First-principles data

* KAg$_{2}$YCl$_{6}$ (R3, No. 146): DFT-HSE06 theoretical E$_{g}$^dir 4.08 eV, theoretical E$_{gap}$ with SO coupling 4.03 eV
* PaSnN (P4/nmm): DFT-HSE06 largest absolute integrated magnetization in any Pa atomic sphere 0.36 μ_B
* Bi$_{6}$Ti$_{3}$WO$_{18}$ (P1, No. 1): r2SCAN shifted to the HSE06 gap long-wavelength index of refraction 2.38, high-frequency dielectric constant 5.68, 589 nm refractive index 2.47, static electronic birefringence 0.056, birefringence at a wavelength of 589 nm 0.067, Abbe's number 21
* DyCoSi (Pnma, No. 62): DFT-r2SCAN plasma frequency ω$_{p}$ 2.18 eV, root mean square (RMS) electron velocity on the Fermi surface 2.10 ×10⁵ m/s, resistivity–mean free path product (ρλ) 23.7 ×10⁻¹⁶ Ω m², lowest free-carrier plasma energy 2.06 eV, plasma frequency along the direction where it is highest 2.26 eV, product of resistivity and electron mean free path along the most favourable axis 22.6 ×10⁻¹⁶ Ω m²